First-principles data

1. HgMg4Se2Te3 [R3m]: mBEEF effective mass of electrons 0.15 mₑ
2. Ta2GaC [R3m]: MACE-MPA-0 (machine-learned potential) (remark: without LO-TO splitting) highest Γ-point phonon frequency 515 cm^-1
3. Mg4SeTe3 [R3m], -2.4% biaxial strain in the (0001) plane: PBEsol+D3 strain energy 7.311 meV per atom, mean biaxial stress (tension positive) -1.689 GPa
4. Nb4VN5 [Amm2]: WC computed bandgap 0.0 eV
5. Ba2IrCu [R3m], +1.5% biaxial strain in the (0001) plane: DFT (PBEsol) softest optical mode frequency at q = 0 (negative if unstable) 57.49 cm^-1
6. V3In [Pm-3n]: HSE06 hybrid DFT average volume per atom 15 Å³ per atom
7. Cd2Hg3Te5 [R3m], -1% biaxial strain in the (0001) plane: DFT (PBEsol) softest optical mode frequency at q = 0 (negative if unstable) 16.48 cm^-1
8. CoAuP [P4/nmm]: SevenNet-0 (machine-learned potential) softest optical mode frequency at q = 0 (negative if unstable) -58.47 cm^-1